DFT results

ωB97M-V//ωB97X-D3(BJ) run on gas-phase ion-pair formation e⁻ + AsHMe → AsMe⁺ + H⁻ + e⁻ (remark: not checked against measurements) finished: minimum energy thermochemically required for the reaction at 0 K = 10.59 eV
B2GP-PLYP-D3(BJ)//ωB97X-D3(BJ) run on reaction TeI2(g) + e⁻ → TeI⁺(g) + I(g) + 2e⁻ (remark: not checked against measurements) finished: minimum energy thermochemically required for the reaction at 0 K = 9.87 eV
HSE06 hybrid DFT run on zinc-blende Si0.5Ge0.5, Hf_Si defect, ordered phase of the alloy, minimum-energy defect configuration at each q (remark: not checked against measurements) finished: formation energy change ΔE_form of the defect in charge state 0 for a -1.5% hydrostatic change in cell volume = 127 meV, formation energy change ΔE_form of the defect in charge state 0 for a +1.5% hydrostatic change in cell volume = -123 meV, strain-induced shift in formation energy under -2% in-plane biaxial strain on (001), charge state q = 0 = 190 meV, strain-induced shift in formation energy under +2% in-plane biaxial strain on (001), charge state q = 0 = -232 meV, ΔEf (q = 0) at -1% strain under uniaxial stress along [110] = 46 meV, ΔEf (q = 0) at +1% strain under uniaxial stress along [110] = -57 meV
ωB97M-V/SMD//B3LYP-D4 run on reaction in which H2O2 oxidizes the Si-Si bond of the silicon model cluster SiH2(OH)-SiH3 in water, microsolvated by 3 additional H2O, c(etchant) = 1 mol/L, oxidation in multiple steps (remark: this method missed its lab check) finished: Gibbs free energy barrier at 25 °C (largest rise from the reactants or any preceding minimum) = 90.0 kJ/mol, log₁₀(k_TST/s⁻¹) per bond (25 °C, [etchant] = 1 M) = -3.0, log10 of the bimolecular Eyring rate constant per bond (L mol⁻¹ s⁻¹, 25 °C, dilute limit) = -3.0
r2SCAN meta-GGA run on amorphous InGaZnO_x (In/Ga/Zn molar ratio 5/1/6), Zn atom (bonded to 5 O at 1.95 to 2.47 Å), sample 1, generated by quenching, no defect introduced (remark: such values missed their lab check; a learned potential made the glass; the sign means little, as η is near 1) finished: ⁶⁷Zn quadrupole coupling C_Q (eQV_zz/h) = -16.3 MHz, asymmetry parameter η of the electric field gradient tensor = 0.90
RPBE on rescaled rev-vdW-DF2 geometries run on B at a subsurface interstitial site of Al(111), 2.0 B/nm², most stable site at a depth of 2.15–4.3 Å (remark: the same calculation in rev-vdW-DF2 missed its lab check on pure metals) finished: B absorption energy E_abs referenced to gas-phase BH3 − 3/2 H2 (negative values are exothermic) = 0.33 eV
harmonic transition-state theory on r2SCAN+rVV10//rev-vdW-DF2 run on the reaction SiHI2* → SiHI* + I* on Ni/Si-terminated NiSi(111) (remark: the same calculation in rev-vdW-DF2 missed its lab check on barriers) finished: log10 of the forward rate constant in s⁻¹ at 200 °C = 11.9, log10 of the forward rate constant in s⁻¹ at 300 °C = 12.1, log10 of the forward rate constant in s⁻¹ at 400 °C = 12.2, log10 of the backward rate constant in site⁻¹ s⁻¹ at 300 °C and unit coverages = 5.5
ωB97M-V with measured sublimation enthalpies and rev-vdW-DF2's formation energy of the solid run on reaction TiBr4(g) + 7/3 Al(CH3)3(g) + 7/2 H2(g) → TiAl(s) + 4/3 AlBr3(g) + 7 CH4(g) (remark: this method missed its lab check) finished: ΔrH(298 K) = -5.23 eV
PBEsol ΔSCF on r2SCAN+rVV10 geometries run on bare W(110), C atom (in CH3; bonded to 3 H, and to 3 W of the surface) of reacted SiMe2(NMe2)2 (split into C5H15N2Si (on W) and CH3 (on W)), coverage 0.88 per nm² (remark: not checked against measurements; other products may be lower) finished: C 1s XPS chemical shift vs. C bonded to 3 H and Si in BDMADMS vapor with the adsorbate-free surface's work function added = -0.12 eV
HSE06 + one-dimensional multiphonon theory run on c-Si, Co_i defect, net magnetization 2 μB (q = +1), 1 μB (q = 0) (remark: the spin is unsure; a lower electronic state was found; other routes probably dominate; such values missed their lab check badly, and real capture can be far faster) finished: electron trapping cross-section at 300 K, direct multiphonon mechanism, trap charge +1 before capture = 8.7e-15 cm², electron trapping cross-section at 150 K, direct multiphonon mechanism, trap charge +1 before capture = 1.4e-14 cm², electron trapping cross-section at 450 K, direct multiphonon mechanism, trap charge +1 before capture = 5.8e-15 cm², direct multiphonon rate coefficient for electron capture at T = 300 K into the defect with initial charge q = +1 = 1.8e-07 cm³/s, thermal activation energy of σn near 300 K, electron capture at q = +1 = -0.02 eV
rev-vdW-DF2//r2SCAN+rVV10 run on bare Cu(111), (cyclopentadienyl)tris(dimethylamido)hafnium adsorbed on a full inhibitor layer of methanethiol (bound by MeSH → CH3S* + ½ H2; 6.1 per nm²), 1.48 nm² cell (remark: not checked against measurements) finished: non-dissociative adsorption energy (negative if bound) = -0.63 eV
r2SCAN+rVV10 run on hydrogenated amorphous SiCN with 39 atomic percent hydrogen (simulated as Si36N22C28H54), reaction Si-CH3 + NH3 → Si-NH2 + CH4 of one molecule with one Si-CH3 bond, at a typical Si–C linkage of 1.87 Å, target Si bonded to 2 N and 2 C, leaving C to 3 H and 1 Si, with Si–C–X angles of 107°, 111° and 115° (remark: the glass is a bond-switching model; other bonds change too) finished: ZPVE contribution to the reactant-complex energy (w.r.t. the infinitely separated molecule and glass) = 0.18 eV